DFT results

[HSE06 ΔSCF on r2SCAN geometries] amorphous multicomponent oxide with In, Ga and Zn cations in a mole ratio of 4:2:3, In atom (with a share of the trapped electrons; neighbours O at 2.08, 2.10, 2.11 and 2.20 Å; nearest metal In at 2.86 Å; 2.07 Å from the defect) at an O vacancy (charge 0; the missing O was bonded to 2 In and 1 Zn; nearest metals In at 1.8 Å, Zn at 2.0 Å, In at 2.1 Å, In at 3.5 Å and Ga at 3.5 Å) (remark: not checked against measurements; a learned potential made the glass): In 3d core-level shift (CLS) from the mean In binding energy in the pristine film = -0.33 eV
[LAK ΔSCF on r2SCAN geometries] amorphous InGaO_x (In/Ga = 1/1), nearest metal to an H on metal at interstitial H (charge -1) (remark: not checked against measurements; a learned potential made the glass; without the cell's charged background, about 0.2 eV higher per unit of positive charge; some sites include a lasting rearrangement of the glass; most sites probably have a lower form): lowest In 3d binding energy shift among 12 In sites with respect to the In average in the defect-free film = -0.80 eV, shift in In 3d core-electron binding energy (ΔCEBE) from the In average of the film without defects, maximum of 12 indium sites = 0.34 eV, In 3d core-level shift (CLS) from the mean In 3d binding energy of the defect-free film, averaged over the 4 sites with 4 O and 1 H nearest neighbours = -0.13 eV, In 3d core-level shift (CLS) from the mean In 3d binding energy of the defect-free film, averaged over the 6 sites with 5 O and 1 H nearest neighbours = -0.45 eV
[r2SCAN ΔSCF] amorphous In-Zn oxide (In:Zn = 2:1), In atom (with a share of the trapped electrons; neighbours O at 2.11, 2.22, 2.35 and 2.47 Å; nearest metal In at 2.85 Å; 1.99 Å from the defect) at an O vacancy holding one H (charge -1; as H on metal; the missing O was bonded to 3 In; nearest metals In at 1.9 Å, In at 2.0 Å, In at 2.7 Å, Zn at 3.0 Å and Zn at 3.1 Å) (remark: not checked against measurements; a learned potential made the glass; it may ionize in a larger cell; metals trap two of the electrons, and in HSE06 such forms are almost never as stable as charge +1; without the cell's charged background, about 0.2 eV higher per unit of positive charge): In 3d core-level shift (CLS) from the mean In binding energy in the pristine film = -0.06 eV
[LAK ΔSCF on r2SCAN geometries] amorphous InZnO_x (In/Zn = 1/1), In atom (with a share of the trapped electrons; neighbours O at 2.10, 2.13 and 2.24 Å; nearest metal In at 3.11 Å; 2.22 Å from the defect) at interstitial H (charge -1; as a hydroxyl; nearest metals In at 2.2 Å, Zn at 2.3 Å, Zn at 2.3 Å, Zn at 2.5 Å and Zn at 2.8 Å) (remark: not checked against measurements; a learned potential made the glass; it may ionize in a larger cell; metals trap two of the electrons, and in HSE06 such forms are almost never as stable as charge +1; without the cell's charged background, about 0.2 eV higher per unit of positive charge): In 3d core-level shift (CLS) from the mean In binding energy in the pristine film = -0.66 eV
[HSE06 ΔSCF] bilayer of a-HfO2 on top of a-InGaZnO4, In atom (bonded to 3 O at 2.30 to 2.34 Å; 2.8 Å from the defect's centre; 0.1 Å into the amorphous InGaZnO4 from the interface) at an O vacancy (charge 0; 1.9 Å into the amorphous HfO2 from the interface) in a stack (remark: atoms' shifts narrowly missed their lab check; one small model of the interface; includes a wider rearrangement of the stack; atoms move off their sites; the carrier is trapped on other atoms nearby): In 3d BE shift vs. the same atom without the defect = -1.15 eV
[r2SCAN ΔSCF] β-Ga2O3 (C2/m, no. 12), In substitutional on Ga next to a Zn substitutional on Ga, charge -1, on the Ga site with 6 O at 1.94 to 2.07 Å, atom: In with 6 O at 2.09 to 2.21 Å, part of the defect (remark: such values missed their lab check, which had only other elements): In 3d core-level shift with respect to In_Ga in the 0 charge state = -0.45 eV, initial-state component of the In 3d XPS chemical shift, referenced to indium substituting for gallium in the 0 charge state = -0.45 eV, final-state contribution to the In 3d core-level shift relative to In on the Ga site in charge state 0 = 0.00 eV
[r2SCAN ΔSCF] a-InGaZnO4 (cooling rate 270 K/ps), In atom (with a share of the trapped electrons; neighbours O at 2.09, 2.16, 2.23 and 2.49 Å; nearest metal In at 2.75 Å; 3.03 Å from the defect) at interstitial H (charge -1; as a hydroxyl; nearest metals Zn at 2.3 Å, Zn at 2.4 Å, In at 3.0 Å, Ga at 3.0 Å and In at 3.0 Å) (remark: not checked against measurements; a learned potential made the glass; metals trap two of the electrons, and in HSE06 such forms are almost never as stable as charge +1; without the cell's charged background, about 0.2 eV higher per unit of positive charge): In 3d core-level shift (CLS) from the mean In binding energy in the pristine film = 0.06 eV
[HSE06 ΔSCF on r2SCAN geometries] amorphous InZnO_x (In/Zn = 5/1), In atom (neighbours O at 2.03, 2.06, 2.12, 2.23 and 2.40 Å; nearest metal In at 3.27 Å; 2.74 Å from the defect) at interstitial H (charge +1; as a hydroxyl; nearest metals In at 2.5 Å, In at 2.6 Å, In at 2.7 Å, In at 2.8 Å and In at 3.2 Å) (remark: not checked against measurements; a learned potential made the glass; without the cell's charged background, about 0.2 eV higher per unit of positive charge): In 3d core-level shift (CLS) from the mean In binding energy in the pristine film = 0.44 eV